First-principles data

At the DFT-r2SCAN level, orthorhombic Ag2Au (#63) shows a plasma frequency of 7.93 eV, a rms Fermi velocity of 12.7 ×10⁵ m/s, a resistivity times mean free path of 10.2 ×10⁻¹⁶ Ω m², a lowest plasma frequency of 7.87 eV, a highest plasma frequency of 8.03 eV and a resistivity times mean free path along best axis of 10.0 ×10⁻¹⁶ Ω m². According to DFT-r2SCAN, orthorhombic TiNbPt2 (#65) has a plasma frequency of 5.22 eV, a rms Fermi velocity of 5.26 ×10⁵ m/s, a resistivity times mean free path of 10.4 ×10⁻¹⁶ Ω m², a lowest plasma frequency of 4.40 eV, a highest plasma frequency of 5.64 eV and a resistivity times mean free path along best axis of 8.84 ×10⁻¹⁶ Ω m². At the DFT-r2SCAN level, hexagonal Mg15Cu (#187) shows a plasma frequency of 5.89 eV, a rms Fermi velocity of 8.99 ×10⁵ m/s, a resistivity times mean free path of 13.8 ×10⁻¹⁶ Ω m², a lowest plasma frequency of 5.83 eV, a highest plasma frequency of 6.00 eV and a resistivity times mean free path along best axis of 13.2 ×10⁻¹⁶ Ω m². At the DFT-r2SCAN level, La2Ga3Sn3 (Pmmm) shows a plasma frequency of 5.40 eV, a rms Fermi velocity of 7.92 ×10⁵ m/s, a resistivity times mean free path of 14.5 ×10⁻¹⁶ Ω m², a lowest plasma frequency of 4.41 eV, a highest plasma frequency of 5.99 eV and a resistivity times mean free path along best axis of 12.4 ×10⁻¹⁶ Ω m². At the DFT-r2SCAN level, hexagonal Ca2CuBe2P3 (#194) shows a plasma frequency of 0.47 eV, a rms Fermi velocity of 1.95 ×10⁵ m/s, a resistivity times mean free path of 489 ×10⁻¹⁶ Ω m², a lowest plasma frequency of 0.22 eV, a highest plasma frequency of 0.55 eV and a resistivity times mean free path along best axis of 365 ×10⁻¹⁶ Ω m². At the DFT-r2SCAN level, Heusler ErAu2In shows a plasma frequency of 6.69 eV, a rms Fermi velocity of 9.59 ×10⁵ m/s and a resistivity times mean free path of 11.2 ×10⁻¹⁶ Ω m². According to DFT-r2SCAN, Y3AgGa3 (C2/m) has a plasma frequency of 2.30 eV, a rms Fermi velocity of 3.13 ×10⁵ m/s, a resistivity times mean free path of 32.2 ×10⁻¹⁶ Ω m², a lowest plasma frequency of 1.78 eV, a highest plasma frequency of 2.86 eV and a resistivity times mean free path along best axis of 23.1 ×10⁻¹⁶ Ω m². At the DFT-r2SCAN level, Ti6PdC4 (Cmcm) shows a plasma frequency of 2.87 eV, a rms Fermi velocity of 3.28 ×10⁵ m/s, a resistivity times mean free path of 21.1 ×10⁻¹⁶ Ω m², a lowest plasma frequency of 1.65 eV, a highest plasma frequency of 3.95 eV and a resistivity times mean free path along best axis of 11.5 ×10⁻¹⁶ Ω m². At the DFT-r2SCAN level, tetragonal YRhIn4Ga (#123) shows a plasma frequency of 5.04 eV, a rms Fermi velocity of 8.00 ×10⁵ m/s, a resistivity times mean free path of 16.8 ×10⁻¹⁶ Ω m², a lowest plasma frequency of 4.15 eV, a highest plasma frequency of 5.44 eV and a resistivity times mean free path along best axis of 14.7 ×10⁻¹⁶ Ω m². According to DFT-r2SCAN, orthorhombic Sr2AgGa2 (#38) has a plasma frequency of 4.37 eV, a rms Fermi velocity of 6.54 ×10⁵ m/s, a resistivity times mean free path of 17.7 ×10⁻¹⁶ Ω m², a lowest plasma frequency of 2.83 eV, a highest plasma frequency of 5.29 eV and a resistivity times mean free path along best axis of 12.9 ×10⁻¹⁶ Ω m². According to DFT-r2SCAN, tetragonal Ni6In2N (#123) has a plasma frequency of 2.89 eV, a rms Fermi velocity of 2.40 ×10⁵ m/s, a resistivity times mean free path of 16.2 ×10⁻¹⁶ Ω m², a lowest plasma frequency of 2.25 eV, a highest plasma frequency of 3.16 eV and a resistivity times mean free path along best axis of 13.5 ×10⁻¹⁶ Ω m². According to DFT-r2SCAN, Nb2Ru3Pt3 (Pmmm) has a plasma frequency of 4.98 eV, a rms Fermi velocity of 5.77 ×10⁵ m/s, a resistivity times mean free path of 12.1 ×10⁻¹⁶ Ω m², a lowest plasma frequency of 4.06 eV, a highest plasma frequency of 5.64 eV and a resistivity times mean free path along best axis of 9.65 ×10⁻¹⁶ Ω m². At the DFT-r2SCAN level, monoclinic La5Cu2Au5 (#12) shows a plasma frequency of 2.98 eV, a rms Fermi velocity of 3.72 ×10⁵ m/s, a resistivity times mean free path of 22.3 ×10⁻¹⁶ Ω m², a lowest plasma frequency of 2.33 eV, a highest plasma frequency of 3.73 eV and a resistivity times mean free path along best axis of 15.1 ×10⁻¹⁶ Ω m². According to DFT-r2SCAN, orthorhombic Sc3Au2Zn2 (#65) has a plasma frequency of 4.65 eV, a rms Fermi velocity of 4.33 ×10⁵ m/s, a resistivity times mean free path of 10.7 ×10⁻¹⁶ Ω m², a lowest plasma frequency of 3.26 eV, a highest plasma frequency of 5.55 eV and a resistivity times mean free path along best axis of 8.22 ×10⁻¹⁶ Ω m². According to DFT-r2SCAN, tetragonal Sr2CaPt4Sn3 (#115) has a plasma frequency of 3.79 eV, a rms Fermi velocity of 5.03 ×10⁵ m/s, a resistivity times mean free path of 18.1 ×10⁻¹⁶ Ω m², a lowest plasma frequency of 2.90 eV, a highest plasma frequency of 4.17 eV and a resistivity times mean free path along best axis of 14.8 ×10⁻¹⁶ Ω m². At the DFT-r2SCAN level, monoclinic La3Rh2Al4 (#12) shows a plasma frequency of 2.47 eV, a rms Fermi velocity of 2.82 ×10⁵ m/s, a resistivity times mean free path of 24.9 ×10⁻¹⁶ Ω m², a lowest plasma frequency of 2.18 eV, a highest plasma frequency of 2.77 eV and a resistivity times mean free path along best axis of 21.5 ×10⁻¹⁶ Ω m². At the DFT-r2SCAN level, orthorhombic MgRh5Al6 (#71) shows a plasma frequency of 3.78 eV, a rms Fermi velocity of 5.07 ×10⁵ m/s, a resistivity times mean free path of 19.7 ×10⁻¹⁶ Ω m², a lowest plasma frequency of 3.43 eV, a highest plasma frequency of 4.10 eV and a resistivity times mean free path along best axis of 17.5 ×10⁻¹⁶ Ω m². According to DFT-r2SCAN, monoclinic Sc3MgN (#6) has a plasma frequency of 1.81 eV, a rms Fermi velocity of 2.04 ×10⁵ m/s, a resistivity times mean free path of 34.1 ×10⁻¹⁶ Ω m², a lowest plasma frequency of 1.06 eV, a highest plasma frequency of 2.41 eV and a resistivity times mean free path along best axis of 21.8 ×10⁻¹⁶ Ω m². At the DFT-r2SCAN level, tetragonal Mg2CuGa8 (#123) shows a plasma frequency of 8.14 eV, a rms Fermi velocity of 11.4 ×10⁵ m/s, a resistivity times mean free path of 8.91 ×10⁻¹⁶ Ω m², a lowest plasma frequency of 7.57 eV, a highest plasma frequency of 8.40 eV and a resistivity times mean free path along best axis of 8.54 ×10⁻¹⁶ Ω m². At the DFT-r2SCAN level, tetragonal ordered Ag2Te0.5Se2.5 (#87) shows a plasma frequency of 3.99 eV, a rms Fermi velocity of 5.47 ×10⁵ m/s, a resistivity times mean free path of 17.6 ×10⁻¹⁶ Ω m², a lowest plasma frequency of 3.44 eV, a highest plasma frequency of 4.91 eV and a resistivity times mean free path along best axis of 12.0 ×10⁻¹⁶ Ω m². At the DFT-r2SCAN level, orthorhombic Nb10Ga3Sn3 (#42) shows a plasma frequency of 2.84 eV, a rms Fermi velocity of 2.95 ×10⁵ m/s, a resistivity times mean free path of 20.0 ×10⁻¹⁶ Ω m², a lowest plasma frequency of 2.28 eV, a highest plasma frequency of 3.65 eV and a resistivity times mean free path along best axis of 15.1 ×10⁻¹⁶ Ω m². According to DFT-r2SCAN, FePd4Cu (Cmmm) has a plasma frequency of 5.53 eV, a rms Fermi velocity of 5.78 ×10⁵ m/s, a resistivity times mean free path of 11.3 ×10⁻¹⁶ Ω m², a lowest plasma frequency of 5.08 eV, a highest plasma frequency of 5.83 eV and a resistivity times mean free path along best axis of 10.1 ×10⁻¹⁶ Ω m². At the DFT-r2SCAN level, Sc4Ru2RhSn (R-3m) shows a plasma frequency of 3.81 eV, a rms Fermi velocity of 5.77 ×10⁵ m/s, a resistivity times mean free path of 20.3 ×10⁻¹⁶ Ω m², a lowest plasma frequency of 3.57 eV, a highest plasma frequency of 3.93 eV and a resistivity times mean free path along best axis of 19.1 ×10⁻¹⁶ Ω m². According to DFT-r2SCAN, tetragonal Ti5TaPt2 (#115) has a plasma frequency of 3.34 eV, a rms Fermi velocity of 3.08 ×10⁵ m/s, a resistivity times mean free path of 14.6 ×10⁻¹⁶ Ω m², a lowest plasma frequency of 3.11 eV, a highest plasma frequency of 3.45 eV and a resistivity times mean free path along best axis of 13.9 ×10⁻¹⁶ Ω m². According to DFT-r2SCAN, tetragonal La2Zn4Al3Ge (#115) has a plasma frequency of 3.67 eV, a rms Fermi velocity of 6.27 ×10⁵ m/s, a resistivity times mean free path of 25.0 ×10⁻¹⁶ Ω m², a lowest plasma frequency of 2.62 eV, a highest plasma frequency of 4.09 eV and a resistivity times mean free path along best axis of 21.4 ×10⁻¹⁶ Ω m². According to DFT-r2SCAN, Sr2Mg12Ag5 (R-3m) has a plasma frequency of 4.08 eV, a rms Fermi velocity of 6.00 ×10⁵ m/s, a resistivity times mean free path of 19.2 ×10⁻¹⁶ Ω m², a lowest plasma frequency of 3.93 eV, a highest plasma frequency of 4.36 eV and a resistivity times mean free path along best axis of 17.8 ×10⁻¹⁶ Ω m². According to DFT-r2SCAN, tetragonal ScNiPt4Ga2 (#123) has a plasma frequency of 3.86 eV, a rms Fermi velocity of 4.83 ×10⁵ m/s, a resistivity times mean free path of 17.7 ×10⁻¹⁶ Ω m², a lowest plasma frequency of 3.57 eV, a highest plasma frequency of 4.37 eV and a resistivity times mean free path along best axis of 14.6 ×10⁻¹⁶ Ω m². At the DFT-r2SCAN level, monoclinic KV2TeO8 (#12) shows a plasma frequency of 1.41 eV, a rms Fermi velocity of 2.50 ×10⁵ m/s, a resistivity times mean free path of 62.0 ×10⁻¹⁶ Ω m², a lowest plasma frequency of 0.19 eV, a highest plasma frequency of 2.31 eV and a resistivity times mean free path along best axis of 22.9 ×10⁻¹⁶ Ω m². At the DFT-r2SCAN level, monoclinic Pt5Ge (#12) shows a plasma frequency of 3.06 eV, a rms Fermi velocity of 2.86 ×10⁵ m/s, a resistivity times mean free path of 17.5 ×10⁻¹⁶ Ω m², a lowest plasma frequency of 2.82 eV, a highest plasma frequency of 3.42 eV and a resistivity times mean free path along best axis of 14.6 ×10⁻¹⁶ Ω m². At the DFT-r2SCAN level, monoclinic MgPt2Sn2 (#12) shows a plasma frequency of 4.90 eV, a rms Fermi velocity of 8.93 ×10⁵ m/s, a resistivity times mean free path of 18.8 ×10⁻¹⁶ Ω m², a lowest plasma frequency of 3.62 eV, a highest plasma frequency of 6.12 eV and a resistivity times mean free path along best axis of 12.6 ×10⁻¹⁶ Ω m². At the DFT-r2SCAN level, Pt5Au (P4/mmm) shows a plasma frequency of 6.46 eV, a rms Fermi velocity of 4.52 ×10⁵ m/s, a resistivity times mean free path of 6.46 ×10⁻¹⁶ Ω m², a lowest plasma frequency of 5.74 eV, a highest plasma frequency of 6.79 eV and a resistivity times mean free path along best axis of 5.69 ×10⁻¹⁶ Ω m². According to DFT-r2SCAN, tetragonal Sr2MgAu3Sn4 (#115) has a plasma frequency of 4.35 eV, a rms Fermi velocity of 7.40 ×10⁵ m/s, a resistivity times mean free path of 20.2 ×10⁻¹⁶ Ω m², a lowest plasma frequency of 3.54 eV, a highest plasma frequency of 4.70 eV and a resistivity times mean free path along best axis of 17.6 ×10⁻¹⁶ Ω m².